According to OFR2, Pd substituting for Nb (site 2 of 2) in NbSe2 (space group P63/mmc) (1 in 16) (remark: doubtful: the cells may differ in a second way, such as a distortion that only some of them made, so their differences needn't come from the stated change) has an electronic DOS in a window of about ±0.4 eV centered on the Fermi energy of 0.515 states/eV per atom.